First-principles data

According to rev-vdW-DF2//r²SCAN+rVV10, the reaction [C4H10O3P]H* + HfCl4 → [C4H10O3P]HfCl3* + HCl at a full inhibitor layer of butylphosphonic acid (bound by BuPO3H2 → PC4H10O3* + ½ H2; 5.7 per nm²) on bare (0001) face of ruthenium (A = 1.57 nm² per cell) (remark: not checked against measurements; a chelated product may be lower; the reference layer relaxed to a lower form; the separated products may be too high) has a ΔEr for non-interacting reactants going to non-interacting products of 1.67 eV. At the RPBE//rev-vdW-DF2 level, the reaction cyclo[C(CH2CH3)CHCH(O)CHCHCH]* → PhEt* + O* on Mo(111) (PhEt: ethylbenzene) (remark: not checked against measurements) shows an energy of reaction with all species adsorbed separately of -0.93 eV.